Computed values

Crystal & Symmetry & Case & Method & Remark & Result \\
\hline
ZB gallium monoarsenide & - & Ni_Ga, lowest-energy configuration for each charge state & DFT (r2SCAN) & - & lowest principal value of the elastic dipole tensor for q = -2, E_F = E_VBM (positive = expansive) -5.3 eV; elastic dipole P_mid (intermediate eigenvalue, positive for outward expansion of the crystal), charge -2, E_F = VBM -1.1 eV; maximum eigenvalue of the elastic dipole tensor P_ij for q = -2 and E_F = E_VBM (positive = expansive) -1.1 eV \\
cubic Sc2O3 & Ia-3 & interstitial K, in the lowest form on its migration path & DFT (r2SCAN) & a rival form or path lies close; not checked against measurements & lowest principal value of the elastic dipole tensor for q = +1, E_F = E_VBM (positive = expansive) 18.6 eV; elastic dipole P_mid (intermediate eigenvalue, positive for outward expansion of the crystal), charge +1, E_F = VBM 18.6 eV; maximum eigenvalue of the elastic dipole tensor P_ij for q = +1 and E_F = E_VBM (positive = expansive) 18.9 eV \\
4H-carborundum & - & Be_Si–B_Si pair, lowest-energy configuration for each charge state & DD-r2SCAN & the pair may not be bound; not checked against measurements & lowest principal value of the elastic dipole tensor for q = -2, E_F = E_VBM (positive = expansive) -12.0 eV; elastic dipole P_mid (intermediate eigenvalue, positive for outward expansion of the crystal), charge -2, E_F = VBM -10.0 eV; maximum eigenvalue of the elastic dipole tensor P_ij for q = -2 and E_F = E_VBM (positive = expansive) -2.6 eV \\
cubic diamond (carbon) & - & Pd_C, lowest-energy configuration for each charge state & DFT (r2SCAN) & the spin is unsure & lowest principal elastic dipole moment at charge 0 (positive sign: defect expands the lattice) 27.0 eV; second-largest principal component of the elastic dipole tensor for charge state 0 (positive if the defect expands the lattice) 41.4 eV; largest principal value of the elastic dipole tensor in charge state 0 (positive for lattice expansion) 41.4 eV \\
MgO & Fm-3m & Li on Mg's site next to Na on Mg's site, in its lowest form at each charge & hybrid DFT (HSE06) & the supercell may bias an open shell's anisotropy; not checked against measurements & lowest principal value of the elastic dipole tensor for q = -1, E_F = E_VBM (positive = expansive) 4.0 eV; elastic dipole P_mid (intermediate eigenvalue, positive for outward expansion of the crystal), charge -1, E_F = VBM 6.7 eV; maximum eigenvalue of the elastic dipole tensor P_ij for q = -1 and E_F = E_VBM (positive = expansive) 8.9 eV \\
alpha-Al2O3 & R-3c & C on O's site next to Zn on Al's site, in its lowest form at each charge & DD-r2SCAN & not checked against measurements & lowest principal value of the elastic dipole tensor for q = +1, E_F = E_VBM (positive = expansive) 5.6 eV; elastic dipole P_mid (intermediate eigenvalue, positive for outward expansion of the crystal), charge +1, E_F = VBM 14.3 eV; maximum eigenvalue of the elastic dipole tensor P_ij for q = +1 and E_F = E_VBM (positive = expansive) 24.9 eV \\
diamond cubic Si & Fd-3m & Se on Si's site next to interstitial Cl, in its lowest form at each charge & DFT (r2SCAN) & - & lowest principal value of the elastic dipole tensor for q = +1, E_F = E_VBM (positive = expansive) 4.3 eV; elastic dipole P_mid (intermediate eigenvalue, positive for outward expansion of the crystal), charge +1, E_F = VBM 6.1 eV; maximum eigenvalue of the elastic dipole tensor P_ij for q = +1 and E_F = E_VBM (positive = expansive) 33.2 eV \\
wurtzite gallium mononitride & P6₃mc, no. 186 & Hᵢ–Ca_Ga pair, lowest-energy configuration for each charge state & DFT (r2SCAN) & not checked against measurements & lowest principal elastic dipole moment at charge 0 (positive sign: defect expands the lattice) 14.0 eV; second-largest principal component of the elastic dipole tensor for charge state 0 (positive if the defect expands the lattice) 16.6 eV; largest principal value of the elastic dipole tensor in charge state 0 (positive for lattice expansion) 17.5 eV \\
ZnTe & F-43m & vacancy of Zn, in its lowest form at each charge & hybrid DFT (HSE06) & not checked against measurements & lowest principal value of the elastic dipole tensor for q = -1, E_F = E_VBM (positive = expansive) -8.0 eV; elastic dipole P_mid (intermediate eigenvalue, positive for outward expansion of the crystal), charge -1, E_F = VBM -3.2 eV; maximum eigenvalue of the elastic dipole tensor P_ij for q = -1 and E_F = E_VBM (positive = expansive) -3.2 eV \\
θ-tantalum(III) nitride & P6̄m2, no. 187 & Ni_Ta & RPBE & not checked against measurements & P_min, lowest principal value of the elastic dipole tensor P_ij (P > 0 for expansion) -10.5 eV; intermediate principal elastic dipole component (sign convention: positive = expansive) -1.6 eV; largest eigenvalue of the defect force-dipole tensor (positive when the defect expands the lattice) -1.6 eV \\
α-quartz silicon(IV) oxide & - & Cuᵢ–Hf_Si pair, lowest-energy configuration for each charge state & hybrid DFT (HSE06) & not checked against measurements & lowest principal value of the elastic dipole tensor for q = +1, E_F = E_VBM (positive = expansive) 1.1 eV; elastic dipole P_mid (intermediate eigenvalue, positive for outward expansion of the crystal), charge +1, E_F = VBM 4.0 eV; maximum eigenvalue of the elastic dipole tensor P_ij for q = +1 and E_F = E_VBM (positive = expansive) 11.3 eV \\
cubic BN (boron nitride) & F4̄3m, no. 216 & Mg_B–Mg_B pair, lowest-energy configuration for each charge state & hybrid DFT (HSE06) & not checked against measurements & lowest principal value of the elastic dipole tensor for q = -1, E_F = E_VBM (positive = expansive) 36.9 eV; elastic dipole P_mid (intermediate eigenvalue, positive for outward expansion of the crystal), charge -1, E_F = VBM 57.0 eV; maximum eigenvalue of the elastic dipole tensor P_ij for q = -1 and E_F = E_VBM (positive = expansive) 58.5 eV \\
monoclinic zirconium(IV) oxide & P2₁/c, no. 14 & Si_Zr–C_O pair, lowest-energy configuration for each charge state & DD-r2SCAN & the supercell may bias an open shell's anisotropy; not checked against measurements & lowest principal value of the elastic dipole tensor for q = +3, E_F = E_VBM (positive = expansive) -5.2 eV; elastic dipole P_mid (intermediate eigenvalue, positive for outward expansion of the crystal), charge +3, E_F = VBM -1.0 eV; maximum eigenvalue of the elastic dipole tensor P_ij for q = +3 and E_F = E_VBM (positive = expansive) 6.3 eV \\
ordered Hf₀.₅Zr₀.₅O₂ & Pc, no. 7 & Ti_Hf–La_Hf pair, atomically ordered alloy, global-minimum geometry for each charge state q & hybrid DFT (HSE06) & not checked against measurements & lowest principal value of the elastic dipole tensor for q = -1, E_F = E_VBM (positive = expansive) 10.7 eV; elastic dipole P_mid (intermediate eigenvalue, positive for outward expansion of the crystal), charge -1, E_F = VBM 13.5 eV; maximum eigenvalue of the elastic dipole tensor P_ij for q = -1 and E_F = E_VBM (positive = expansive) 22.9 eV \\
rhombohedral lanthanum aluminium oxide & - & Inᵢ, at the energy minimum of the migration path & hybrid DFT (HSE06) & rough, as the host's stress is far from linear; depends on the cell's size; a rival form or path lies close; not checked against measurements & lowest principal value of the elastic dipole tensor for q = +1, E_F = E_VBM (positive = expansive) 32.1 eV; elastic dipole P_mid (intermediate eigenvalue, positive for outward expansion of the crystal), charge +1, E_F = VBM 34.9 eV; maximum eigenvalue of the elastic dipole tensor P_ij for q = +1 and E_F = E_VBM (positive = expansive) 52.5 eV \\
monoclinic HfO2 & P21/c & N on O's site next to Ta on Hf's site, in its lowest form at each charge & DFT (r2SCAN) & not checked against measurements & lowest principal elastic dipole moment at charge 0 (positive sign: defect expands the lattice) -5.1 eV; second-largest principal component of the elastic dipole tensor for charge state 0 (positive if the defect expands the lattice) -2.6 eV; largest principal value of the elastic dipole tensor in charge state 0 (positive for lattice expansion) -1.4 eV \\
B4 zinc monoxide & - & V_O–Ag_Zn pair, lowest-energy configuration for each charge state & DFT (r2SCAN) & not checked against measurements & lowest principal value of the elastic dipole tensor for q = -1, E_F = E_VBM (positive = expansive) -4.9 eV; elastic dipole P_mid (intermediate eigenvalue, positive for outward expansion of the crystal), charge -1, E_F = VBM -4.8 eV; maximum eigenvalue of the elastic dipole tensor P_ij for q = -1 and E_F = E_VBM (positive = expansive) -2.9 eV \\
cuprite (red copper oxide) & - & Cl_O–Cl_O pair, lowest-energy configuration for each charge state & hybrid DFT (HSE06) & the supercell may bias an open shell's anisotropy; not checked against measurements & lowest principal value of the elastic dipole tensor for q = +1, E_F = E_VBM (positive = expansive) 7.3 eV; elastic dipole P_mid (intermediate eigenvalue, positive for outward expansion of the crystal), charge +1, E_F = VBM 11.0 eV; maximum eigenvalue of the elastic dipole tensor P_ij for q = +1 and E_F = E_VBM (positive = expansive) 15.4 eV \\
w-aluminium nitride & - & V_N–Y_Al pair, lowest-energy configuration for each charge state & DD-r2SCAN & the spin is unsure; not checked against measurements & lowest principal value of the elastic dipole tensor for q = -1, E_F = E_VBM (positive = expansive) 7.3 eV; elastic dipole P_mid (intermediate eigenvalue, positive for outward expansion of the crystal), charge -1, E_F = VBM 19.0 eV; maximum eigenvalue of the elastic dipole tensor P_ij for q = -1 and E_F = E_VBM (positive = expansive) 23.1 eV \\
tetragonal ZrSiO₄ (zirconium(IV) silicate) & I4₁/amd, no. 141 & Asᵢ, at the energy minimum of the migration path & DFT (r2SCAN) & a rival form or path lies close; not checked against measurements & lowest principal value of the elastic dipole tensor for q = +3, E_F = E_VBM (positive = expansive) 12.0 eV; elastic dipole P_mid (intermediate eigenvalue, positive for outward expansion of the crystal), charge +3, E_F = VBM 24.9 eV; maximum eigenvalue of the elastic dipole tensor P_ij for q = +3 and E_F = E_VBM (positive = expansive) 31.0 eV \\
tetragonal HfSiO₄ (hafnium(IV) silicate) & I4₁/amd, no. 141 & La_Hf–F_O pair, lowest-energy configuration for each charge state & DD-r2SCAN & the supercell may bias an open shell's anisotropy; not checked against measurements & lowest principal value of the elastic dipole tensor for q = +1, E_F = E_VBM (positive = expansive) 24.1 eV; elastic dipole P_mid (intermediate eigenvalue, positive for outward expansion of the crystal), charge +1, E_F = VBM 28.6 eV; maximum eigenvalue of the elastic dipole tensor P_ij for q = +1 and E_F = E_VBM (positive = expansive) 35.4 eV \\
alpha-quartz GeO2 & P3121 & N on O's site next to P on Ge's site, in its lowest form at each charge & hybrid DFT (HSE06) & the pair may not be bound; the supercell may bias an open shell's anisotropy; not checked against measurements & lowest principal value of the elastic dipole tensor for q = +1, E_F = E_VBM (positive = expansive) -3.5 eV; elastic dipole P_mid (intermediate eigenvalue, positive for outward expansion of the crystal), charge +1, E_F = VBM -2.4 eV; maximum eigenvalue of the elastic dipole tensor P_ij for q = +1 and E_F = E_VBM (positive = expansive) -1.1 eV \\
monoclinic gallium sesquioxide & - & Sn_Ga–N_O pair, lowest-energy configuration for each charge state & DFT (r2SCAN) & the supercell may bias an open shell's anisotropy; not checked against measurements & lowest principal value of the elastic dipole tensor for q = +1, E_F = E_VBM (positive = expansive) 6.5 eV; elastic dipole P_mid (intermediate eigenvalue, positive for outward expansion of the crystal), charge +1, E_F = VBM 9.3 eV; maximum eigenvalue of the elastic dipole tensor P_ij for q = +1 and E_F = E_VBM (positive = expansive) 12.0 eV \\
rutile tin(IV) oxide & - & Sb_Sn–Al_Sn pair, lowest-energy configuration for each charge state & DD-r2SCAN & not checked against measurements & lowest principal elastic dipole moment at charge 0 (positive sign: defect expands the lattice) -19.8 eV; second-largest principal component of the elastic dipole tensor for charge state 0 (positive if the defect expands the lattice) -15.5 eV; largest principal value of the elastic dipole tensor in charge state 0 (positive for lattice expansion) -11.5 eV \\
CaF2 & Fm-3m & interstitial Ni, in the lowest form on its migration path & hybrid DFT (HSE06) & not checked against measurements & lowest principal elastic dipole moment at charge 0 (positive sign: defect expands the lattice) 7.0 eV; second-largest principal component of the elastic dipole tensor for charge state 0 (positive if the defect expands the lattice) 13.6 eV; largest principal value of the elastic dipole tensor in charge state 0 (positive for lattice expansion) 18.2 eV \\
cubic yttrium sesquioxide & Ia3̄, no. 206 & V_O–Ca_Y pair, lowest-energy configuration for each charge state & DFT (r2SCAN) & not checked against measurements & lowest principal value of the elastic dipole tensor for q = +1, E_F = E_VBM (positive = expansive) 1.6 eV; elastic dipole P_mid (intermediate eigenvalue, positive for outward expansion of the crystal), charge +1, E_F = VBM 3.0 eV; maximum eigenvalue of the elastic dipole tensor P_ij for q = +1 and E_F = E_VBM (positive = expansive) 4.9 eV \\
A-type lanthanum sesquioxide & - & Si_La–Ge_La pair, lowest-energy configuration for each charge state & hybrid DFT (HSE06) & not checked against measurements & lowest principal elastic dipole moment at charge 0 (positive sign: defect expands the lattice) -18.0 eV; second-largest principal component of the elastic dipole tensor for charge state 0 (positive if the defect expands the lattice) -12.4 eV; largest principal value of the elastic dipole tensor in charge state 0 (positive for lattice expansion) 2.8 eV \\
CuAu-I ordered InGaAs2 & P-4m2 & interstitial Pt, an ordered alloy, in the lowest form on its migration path & DD-r2SCAN & a rival form or path lies close; not checked against measurements & lowest principal elastic dipole moment at charge 0 (positive sign: defect expands the lattice) 6.0 eV; second-largest principal component of the elastic dipole tensor for charge state 0 (positive if the defect expands the lattice) 7.8 eV; largest principal value of the elastic dipole tensor in charge state 0 (positive for lattice expansion) 10.2 eV \\
sinoite (disilicon dinitride oxide) & - & V_O–N_O pair, lowest-energy configuration for each charge state & hybrid DFT (HSE06) & the supercell may bias an open shell's anisotropy; not checked against measurements & lowest principal elastic dipole moment at charge 0 (positive sign: defect expands the lattice) -14.0 eV; second-largest principal component of the elastic dipole tensor for charge state 0 (positive if the defect expands the lattice) -3.8 eV; largest principal value of the elastic dipole tensor in charge state 0 (positive for lattice expansion) -0.7 eV \\